tetragonal Cu2PrGe2 (space group I4/mmm), neutral Pr monovacancy, 25-atom cell | DFT (PBEsol) | density of states within about 0.4 eV of the Fermi level: 1.246 states/eV per atom | spin polarisation near the Fermi level: 70.81 % | net spin moment of the cell: 8.467 μB | largest spin moment on one atom: 2.014 μB
tetragonal MoVTa4 (space group P4/mmm) | PET-MAD-S 1.6 (machine-learned potential) | elastic constant C44: 63.40 GPa | Poisson's ratio (Hill average): 0.321 | longitudinal speed of sound in a polycrystal: 4.167 km/s | transverse speed of sound in a polycrystal: 2.140 km/s | elastic Debye temperature: 277.5 K
cubic Co4N (space group Pm-3m), Se on the N site, 1 in 8 | MACE-MPA-0 (machine-learned potential) (remark: doubtful: a label or description may not fit the structure that was computed) | substitution energy: 2.76 eV
monoclinic SnCd9Se8 (space group Cm), close pair | CHGNet 0.3.0 (machine-learned potential) | interaction energy of the pair (negative for attraction): -0.529 eV
trigonal Zn2Rh3Zr (space group P-3m1), Hf on the Zr site, 1 in 6 | DFT (PBEsol) | substitution energy: -0.21 eV
Pt3Ag7 (space group Pmm2), (110) surface, 6.9 Å film | HSE12s | work function: 4.69 eV
monoclinic CaRbBrI2 (space group P21/m), (010) facet, 6.9 Å film | hybrid DFT (HSE06) | surface energy: 0.19 J/m²
orthorhombic Ga2Nb3Ti (space group Cmmm) | PET-OMAD-S (machine-learned potential) (remark: without LO-TO splitting) | highest zone-center phonon frequency: 264 cm⁻¹